At the RPBE on rescaled r²SCAN geometries level, Br trapped at a vacancy of Ta in Ta2N (space group P-31m) (remark: not checked against measurements; the lowest interstitial has a host atom off its site, which may take a high barrier to reach; in the undisturbed crystal it would dissolve less, bind to vacancies more strongly and perhaps move faster; the small cell strains the interstitial, raising its energy) shows a log₁₀ cv for 50% Br trapping at 100 °C (cv in vacancies per host atom) of -75.9, a log₁₀ cv for 50% Br trapping at 400 °C (cv in vacancies per host atom) of -42.1 and a log₁₀ cv for 50% Br trapping at 800 °C (cv in vacancies per host atom) of -26.5.